First-principles data

m-HfO₂ (1̄11) slab in vacuum (P21/c, 6 cation layers), 1 substitutional Be (Hf site, second cation layer) and 1 V_O per 44 Å² supercell, clean slab / r2SCAN+rVV10 (remark: not checked against measurements) / effective coordination number averaged over Be sites: 3.0 / mean Be bond distance: 1.531 Å / average Bader charge of Be: 1.73 e / d_min(Be–V_O): 2.85 Å / average change in host bond vectors far from the dopant sites: 0.01 Å